trigonal Al1 Cu2 In1 S4 (P-3m1, No. 164) | SevenNet-l3i5 (machine-learned potential) (remark: without LO-TO splitting) | highest zone-center phonon frequency: 429 cm-1
trigonal Ag2 O4 Pb1 Ti1 (P-3m1, No. 164), at 4 GPa | PBEsol | computed band gap: 0.0 eV
tetragonal Al2 O6 Pb1 Zr1 (P4/mmm, No. 123) | SCAN | mean electron effective mass: 0.73 m_e
SiGe (P3m1) | HSEsol | computed band gap: 0.8 eV; vs measured: Si0.5Ge0.5 (alloy, amorphous): optical gap = 1.45 eV (film, hydrogenated a-Si,Ge:H, about 50 at.% Ge, glow discharge, Tauc plot)